DFT results

compound & symmetry & case & functional & result \\
\hline
CaCoAuSi$_{2}$ & I$\bar{4}$m2 & - & PBEsol+DMFT & computed bandgap 0.00 eV \\
ordered Ta$_{0.5}$Nb$_{0.5}$N & Pmm2 & 1/1 superlattice & r2SCAN meta-GGA & mean nearest-neighbour (NN) distance of niobium for a coordination number of 3 2.131 Å \\
Rb$_{2}$Al$_{2}$AsP & P2/c & 2/2 superlattice & MS1 & effective mass of electrons 0.44 mₑ \\
MgCdTe2 & P-6m2 & 2 + 2 superlattice & r2SCAN meta-GGA & volume per atom 27.4 Å^3/atom \\
Pt$_{3}$Rh$_{3}$Mg$_{4}$In$_{2}$ & Pmma & 2/2 superlattice & DFT (PBEsol) & compression modulus 143 GPa \\
RhSnPb & Cmce & 1 + 1 superlattice & r2SCAN meta-GGA & formation energy from the elements -0.23 eV/atom \\
Sb$_{2}$SSe$_{2}$ & - & sheet, 180°-twisted bilayer, Se-on-S stacking & optB88-vdW & computed bandgap 0.44 eV \\
Zr2PdPtCu2In2 & P-4m2 & 1 + 1 superlattice & DFT (PBEsol) & volume per atom 16.9 Å^3/atom \\